DFT results

Formula; Space group; Case; experiment; Theory; Result
Zr3Rh2IrZn3; P-62m; 193Ir Mössbauer spectrum; -; r2SCAN meta-GGA; isomer shift against Ir metal (Ir) 0.94 mm/s
RbSCN; Pnma; -; -; r2SCAN+rVV10; "field gradient Vzz (N) -4.45 ×10²¹ V/m²; field gradient's asymmetry (N) 0.03; quadrupole coupling size (N) 2.20 MHz; highest NQR line (N) 1.67 MHz; field gradient Vzz (S) 21.9 ×10²¹ V/m²; field gradient's asymmetry (S) 0.00"
AgInGeS3; Cmcm; -; -; r2SCAN meta-GGA; distance to the next valence band 0.15 eV
Sc8Fe2In; Imm2; -; -; r2SCAN meta-GGA; "electrons per atom (filled shells, Sc 3d) 1.9; band centre from the Fermi level (filled shells, Sc 3d) -1.16 eV; electrons per atom (filled shells, Fe 3d) 6.9; band centre from the Fermi level (filled shells, Fe 3d) -1.79 eV; electrons per atom (filled shells, In 5s) 1.3; band centre from the Fermi level (filled shells, In 5s) -6.17 eV"
SrMgCu2Zn2; P-3m1; -; -; r2SCAN meta-GGA; "interband ε2 (3 eV) 11; interband ε2 (5 eV) 3.7"
SrHfS3; R3c; -; -; r2SCAN meta-GGA; calculated least direct gap with spin-orbit coupling 1.69 eV
RaCo(SO4)2; P-1; -; -; r2SCAN+U shifted to the HSE06 gap; "refractive index at 589 nm (at 27° from a) 1.64; refractive index at 589 nm (at 42° from b) 1.65; refractive index at 589 nm (at 26° from c) 1.67"
hcp Sm; P63/mmc; -; Sm (rhombohedral, R-3m): bulk modulus 37.8 GPa (300 K); r2SCAN meta-GGA; bulk modulus 35 GPa
CuHg2F8; C2/m; -; -; r2SCAN meta-GGA; sizes of spin moments (with spin-orbit coupling, Cu) 0.85 μB
Mg4Pd5Ga; P4/mmm; -; -; r2SCAN meta-GGA; "mean Bader charge (Mg) 1.58 e; mean Bader charge (Pd) -1.38 e; mean Bader charge (Ga) 0.56 e"
Cs3BiO4; P-1; -; -; r2SCAN meta-GGA; "electrons per atom (filled shells, Cs 5p) 5.9; band centre from the valence band top (filled shells, Cs 5p) -7.18 eV; electrons per atom (filled shells, Bi 6s) 1.0; band centre from the valence band top (filled shells, Bi 6s) -8.08 eV; electrons per atom (filled shells, Bi 6p) 1.2; band centre from the valence band top (filled shells, Bi 6p) -2.90 eV"
K3RuO4F; I4/mcm; -; -; r2SCAN shifted to the HSE06 gap; "calculated onset above band gap 0.09 eV; onset of direct absorption at 10 per μm 2.82 eV; direct absorption at 589 nm 0.00 per μm; efficiency of an ideal solar cell 0.5 μm thick by direct absorption 3.5 %"